First-principles data

Task: estimate the PBEsol result for vanadium replacing Sn (site 1 of 2) in rhombohedral magnesium cadmium tin oxide MgCdSn₂O₆ [R3] (substituted fraction x = 1/8).
Answer: total spin magnetic moment of the cell 0.924 μB and largest single-site spin moment (m_max) 0.841 μB

Task: estimate the r2SCAN result for Bi substituting for S in KLuS2 [C2/m] (under -1.5% of biaxial strain in the (10-10) plane, 1 in 18).
Answer: total spin magnetic moment of the cell 1 μB and largest single-site spin moment (m_max) 0.313 μB